At the r2SCAN level, crystalline InGaZnO4 (R3m) at a substitutional Br doping level of 1.4×10²¹/cm³ (O-site fraction 2.78%) (Ga and Zn on distinct layers, neutral supercell dopants, site coordinated by 1 Ga + 3 Zn, host r2SCAN lattice constants, m site symmetry, SOC neglected) (remark: the same calculation in HSE06 missed its lab check) shows a calculated band gap change of the undoped host at the same electron concentration in a jellium background of -0.002 eV, a shift of the absorption edge to higher energy in the dopant-free host with the same number of extra electrons in jellium of 1.355 eV, an electron optical effective mass (undoped host, same electron concentration, jellium background) of 0.465 m_e and an unscreened ωp of the jellium-compensated pristine host at equal electron concentration of 2.01 eV.
According to LAK on r²SCAN geometries, ZnTe:Li (F-43m, N_Li = 5.6×10²⁰ cm⁻³, 3.12% of Zn sites) (neutral dopants in a periodic supercell, lattice constants fixed at the undoped r2SCAN+rVV10 values, without SOC) (remark: the same calculation in HSE06 missed its lab check) has a calculated energy gap change of the dopant-free host with an equal number of holes in a homogeneous neutralizing background of 0.003 eV, an upward shift of the absorption onset energy (pristine host, same hole density, uniform neutralising background) of 0.293 eV, a conductivity effective mass of the undoped host with an equal hole concentration in jellium of 0.530 m_e and an unscreened plasma energy of the pristine host with as many holes and a uniform compensating background charge of 1.20 eV.